Calculated properties

- Sc2HfIn3 (P4/mmm), (101) surface, 9.2 Å film: DFT (r2SCAN) surface energy per unit area 1.36 J m-2
- orthorhombic Hf2ZrRhAu2Al3 (Amm2), (010) surface, 17.4 Å thick layer: DFT (r2SCAN) surface energy per unit area 2.03 J m-2
- rhombohedral Pb4SnS5 (R-3m), (11-20) surface, 6.2 Å thick layer: DFT (PBEsol) surface energy per unit area 0.51 J m-2
- monoclinic Li3SbNi2O6 (C2/m), (010) surface, 13.4 Å thick layer: DFT (r2SCAN) surface energy per unit area 1.37 J m-2
- tetragonal Pt4Cu (I4/m), (110) surface, 12.9 Å thick layer: MACE-MPA-0 (machine-learned potential) surface energy per unit area 2.10 J m-2
- HgGeSb2 (I-42d), (110) surface, 4.5 Å film: GAM surface energy per unit area 0.22 J m-2
- monoclinic MgCd2Te3 (Cc), (010) surface, 20.6 Å thick layer: DFT (PBEsol) surface energy per unit area 0.32 J m-2
- tetragonal Cs2PtF4Cl2 (I4/mmm), (100) surface, 10.4 Å thick layer: SevenNet-0 (machine-learned potential) surface energy per unit area 0.14 J m-2